With r2SCAN+rVV10, we obtain for the rubidium copper bromide RbCu2Br3 (space group Pnma, orthorhombic) a calculated energy gap of 2.13 eV.

With HSE06+D3, we obtain for Cu2LiPS4 (space group Pnma, orthorhombic) a calculated energy gap of 2.65 eV.

Calculations on the cesium scandium telluride CsScTe2 (space group R-3m, rhombohedral) with DFT-HSE06 yield a calculated energy gap of 1.53 eV.

Calculations on MgGeV2O8 (space group C2/m, monoclinic) with DFT-HSE06 yield a calculated energy gap of 3.55 eV.